- α-cristobalite SiO$_{2}$(101) slab bearing 4.9 single silanols (≡Si-OH) per square nanometer of surface, band of the Si-O stretch of OH bonded to Si (mixed with the motion of the slab's own bonds; the lower in wavenumber of 2 such; one mode per cell) at the reacting site before the step O-HfI3* + H2O → O-HfI2(OH)* + HI (earlier: HfI4 binds at O-H and loses I as HI), 1.6 nm² surface cell: DFT (PBEsol) (remark: not checked against measurements) infrared intensity (per cell, field normal to the surface) 12 km/mol